First-principles data

wurtzite cadmium telluride(101̄0) surface [P6₃mc, hexagonal], 15.8 Å thick film / DFT-LDA / valence band maximum below the vacuum level: 5.45 eV; vs lab value: CdTe (F-43m): ionisation energy 5.78 eV